Simulation summary

## thermal ALD cycle IrCl3 / purge / CH3OH / purge for Ir on Ir(111), doses: 10 Pa for 2 s then 100 Pa for 10 s, with 5 s purges
a mean-field microkinetic model on optB88-vdW//rev-vdW-DF2 (worse than guessing on published processes) results
remark: this model missed its lab check; unlimited, CVD-like growth from an endless supply of gas, with solid C favoured
net Ir growth per cycle at 300 °C: 14 atoms/nm²
net Ir growth per cycle at 400 °C: 800 atoms/nm²

## thermal ALD of IrSi on Si-terminated IrSi(011) (axes b < a < c) from Ir(CH2CHCH2)3, then SiH2I2, doses: 10 Pa for 2 s then 100 Pa for 10 s, with 5 s purges
a mean-field microkinetic model on optB88-vdW//rev-vdW-DF2 (worse than guessing on published processes) results
remark: this model missed its lab check; growth from the precursor alone may be false; the model has no sink for the precursor's carbon, so any that stays limits growth; some by-products' volatility is assumed; no growth of IrSi, with solid SiC favoured; that may be false, as this functional puts deposition too far uphill
net Ir growth per cycle at 100 °C: 0.00 atoms/nm²
net Si growth per cycle at 100 °C: 0.00 atoms/nm²